DFT results

* BaCaBiF [P4/nmm]: SevenNet-l3i5+D3(BJ) (machine-learned potential) E_f -1.95 eV atom⁻¹
* ScCd3AlO6 [R3m]: DFT-LDA E_f -2.27 eV atom⁻¹
* TaPt [Cmcm]: optB88-vdW (remark: doubtful: it includes the strain energy of another functional's geometry) E_f -0.54 eV atom⁻¹
* Ag2AsGaO4 [P-3m1]: GGA-PBEsol E_f -0.89 eV atom⁻¹